First-principles data

At the HLE16 level, Zn substituting for Cu in CuAsO4 (I-4) (1 in 4) shows a calculated largest energy gap near the Fermi level of 3.725 eV and a calculated E_gap (HOMO-LUMO) of 0.000 eV.
At the MACE-MPA-0 (machine-learned potential) level, a Nb_V center in hexagonal CaVB4 (P6/mmm) (1 out of 4) shows a substitutional energy of -0.6 eV.
At the DD-RSH-CAM+SOC level, tetragonal SnGe5Si2 (I-4) shows a calculated largest energy gap near the Fermi level of 0.580 eV and a calculated E_gap (HOMO-LUMO) of 0.580 eV.
At the r2SCAN+D3(BJ)-ATM level, a Va_Ba^{0} center in orthorhombic Ba2TaAs3 (Cmcm) (24-atom host supercell, chemical potentials taken from the elemental phases) shows an E_f of 2.8 eV.
At the r2SCAN+SOC level, the (11-20) surface of LaRhGa (P63/mmc) (6.5 Å film) (remark: doubtful: it includes the strain energy of another functional's geometry) shows a surface energy γ of 1.3 J/m².
Measurements on TaCo2Al (Fm-3m) find a saturation moment per atom of 0.375 μB (L2_1). At the r2SCAN level, Heusler TaCo2Al shows a net magnetic moment μ of 0.5 Bohr magnetons per atom.
At the PBEsol level, the (100) surface of Ba2Ca2SbBiS (I4mm) (13.0 Å film) shows a work function Φ of 2.8 eV.
At the PET-OMat-S (machine-learned potential) level, Mn2HfZr2S8 (C2/m) shows a formation energy per atom of -1.2 eV atom⁻¹.
At the LDA level, a Bi_P center in orthorhombic BeGePAs (I212121) (1 out of 16) (remark: doubtful: it includes the strain energy of another functional's geometry) shows a substitutional energy of 1.5 eV.
According to PBE0, a neutral Au-on-Sc antisite in BaScAuSe3 (P21/m) (24-atom cell) has a calculated largest energy gap near the Fermi level of 0.513 eV and a calculated E_gap (HOMO-LUMO) of 0.490 eV.
At the WC level, a (001)-oriented film of LaSn (t ≈ 13 Å, outermost La atoms replaced with Ba) shows an average DOS within approximately ±0.2 eV of the Fermi level of 0.878 states/eV per atom.
According to rev-vdW-DF2, an As_O center in tetragonal BaSrCa2Sb2O (I4mm) (1 out of 5) has a calculated largest energy gap near the Fermi level of 0.523 eV and a calculated E_gap (HOMO-LUMO) of 0.000 eV.
According to LDA, a Mo_W^{0} center in orthorhombic NbWMoCo5 (Amm2) (supercell of 32 atoms) has an average DOS within approximately ±0.4 eV of the Fermi level of 1.156 states/eV per atom, a spin polarisation of the electronic states near the Fermi level of -0.15 %, a total magnetization of the cell of 2.988 μB and a maximum atom-resolved spin moment of 0.386 μB.
At the PBEsol level, tetragonal SrPdZnGa2(100) surface (I-4m2) (8.7 Å thick) (remark: doubtful) shows an average DOS within approximately ±0.2 eV of the Fermi level of 0.560 states/eV per atom.
At the HSE06 level, a Mg_i^{0} center in trigonal Mg3Y3PdCuAl (P3) (supercell of 27 atoms) shows an average DOS within approximately ±0.4 eV of the Fermi level of 0.530 states/eV per atom.
At the PBEsol+D3(BJ) level, a Zn_i^{0} center in trigonal Mg2CdZn5O8 (P3m1) (supercell of 48 atoms) shows a calculated largest energy gap near the Fermi level of 0.504 eV and a calculated E_gap (HOMO-LUMO) of 0.504 eV.
At the HSE06 level, rhombohedral Ag7In6(10-11) surface (R-3m) (9.6 Å thick) shows an average DOS within approximately ±0.2 eV of the Fermi level of 0.268 states/eV per atom.
At the r2SCAN+D3(BJ)+SOC level, monoclinic CdHg4Se3Te2 (C2) shows a calculated E_gap (HOMO-LUMO) of 0.000 eV.
According to rev-vdW-DF2, a sheet of SnPtS2Se2 (C2/m) (2 layers) has an absorptance of the freestanding film at 589 nm of 15.01 % and an absorptance of the freestanding film at 193 nm of 21.19 %.
At the HSE06 level, a (100)-oriented film of InSnBi (t ≈ 9 Å, outermost In atoms replaced with Hg) shows a calculated band gap E_g of 0.0 eV.
At the LDA level, a Sn_Ru center in B20 RuGe (P213) (1 out of 16) shows a total magnetization of the cell of 0.055 μB and a maximum atom-resolved spin moment of 0.006 μB.
At the rMS-RPBEl level, a Va_Al^{0} center (12-fold site) in tetragonal ScCoAl5 (P4/mmm) (supercell of 28 atoms) shows an average DOS within approximately ±0.4 eV of the Fermi level of 0.386 states/eV per atom.
At the MS-PBEl level, a neutral O vacancy (next to 1 Ta) in FeTa2O6 (C2/m) (36-atom cell) (remark: doubtful) shows a total magnetization of the cell of 14 μB and a maximum atom-resolved spin moment of 3.593 μB.
According to r2SCAN, a (001) film of Ti5MoMn6 (about 12 Å thick ({110} on the underlying cubic axes)) (remark: doubtful) has a work function Φ of 4.4 eV.
According to r2SCAN, rhombohedral RhCo4(10-11) surface (R-3m) (8.8 Å thick) has a mean NN distance of 2.434 Å, a slab thickness between the outermost nuclei of 8.040 Å and a separation of the closest pair of atoms of 2.380 Å.
At the PBEsol level, rhombohedral La3ScO6 (R3) shows an isotropic aggregate V_S of 2.768 km/s, a Debye temperature derived from elastic moduli of 371.5 K and a hole effective mass (harmonic mean over directions) of 1.720 m_e.
At the RS-DDH level, CaGa4O7 (C2/c) shows a calculated largest energy gap near the Fermi level of 5.774 eV and a calculated E_gap (HOMO-LUMO) of 5.774 eV.
According to PBEsol, hexagonal YPd2Sb (P63/mmc) (remark: without LO-TO splitting) has a maximum zone-center phonon frequency (no LO-TO splitting) of 175 cm^-1.
At the r2SCAN level, trigonal La9CoNi2Bi3 (P-3m1) shows an atomic volume of 31 Å^3/atom.
According to TM, a Va_Ti^{0} center (next to 7 Rh and 1 Ti) in rhombohedral Ti4Rh3 (R-3) (supercell of 28 atoms) has an average DOS within approximately ±0.4 eV of the Fermi level of 1.006 states/eV per atom.
According to M05-2X, rhombohedral InGa5P6 (R3) has a calculated largest energy gap near the Fermi level of 4.410 eV and a calculated E_gap (HOMO-LUMO) of 4.410 eV.
At the r2SCAN level, triclinic Ta3NbS10 (P1) shows a formation energy per atom of -0.9 eV atom⁻¹.